Computed values

| crystal | space group | system | functional | result |
|---|---|---|---|---|
| epsilon-Cu3Sn | Pmmn | +1.2% biaxial strain in the (001) plane | PBEsol | longest distance from Sn to its first shell of neighbours 2.760 Å; strain normal to the (001) plane -1.569 % |
| O5SnW | Pmn21, orthorhombic | - | PBE | longest distance from Sn to its first shell of neighbours 2.128 Å |
| Br2F2Sn | Cmmm, orthorhombic | -2.4% biaxial strain in the (010) plane | r²SCAN+D3(BJ) | longest distance from Sn to its first shell of neighbours 2.039 Å; strain normal to the (010) plane 0.539 % |
| Ge3Se4Sn | C2/m, monoclinic | -1% biaxial strain in the (001) plane | r2SCAN | longest distance from Sn to its first shell of neighbours 2.955 Å; strain normal to the (001) plane 0.543 % |
| Cu6GaSn | Pmm2 | -0.8% biaxial strain in the (001) plane | PBEsol | longest distance from Sn to its first shell of neighbours 2.701 Å; strain normal to the (001) plane 0.894 % |
| MgO2Sn | P21/m, monoclinic | -1.5% biaxial strain in the (001) plane | PBEsol | longest distance from Sn to its first shell of neighbours 2.273 Å; strain normal to the (001) plane 0.964 % |
| SnSi3C4 | Amm2 | -1.6% uniaxial strain along [100] | PBEsol | longest distance from Sn to its first shell of neighbours 2.105 Å; mean transverse strain 0.288 % |
| GeSSeSn | Pmc21, orthorhombic | +0.5% uniaxial strain along [001] | rev-vdW-DF2 | longest distance from Sn to its first shell of neighbours 2.855 Å; mean transverse strain -0.088 % |